DFT results

crystal, symmetry, system, theory, calculated energy gap [eV]
RbMg4P2As, P4/mmm, +2.4% uniaxial strain along [100], r²SCAN, 1.51
K3Ta2BiO9, P-3m1, -, HISS, 4.27
AlInGa₂As₃Sb, Amm2, -, LDA, 0.00
Pb₂Sn₂S₃Se, R3̄m, under uniaxial strain of -3% in the [0001] direction, PBEsol, 0.00